[hybrid DFT (HSE06)] CaZnGe (P63/mmc), neutral Ge vacancy, 24-atom cell: density of states within about 0.4 eV of the Fermi level = 0.270 states/eV per atom
[r2SCAN+SOC] La14InSn (P4/mmm), neutral La vacancy (site 5 of 5), 32-atom cell: density of states within about 0.4 eV of the Fermi level = 1.284 states/eV per atom
[DFT (r2SCAN)] Co-Pd compound Co₅Pd₃ (I4/mmm): density of states within about 0.4 eV of the Fermi level = 0.860 states/eV per atom, spin polarisation near the Fermi level = -70.59 %, largest spin moment on one atom = 2.053 μB
[vdW-DF3-opt2] V-Ni compound V₇Ni (Im-3m): density of states within about 0.4 eV of the Fermi level = 1.371 states/eV per atom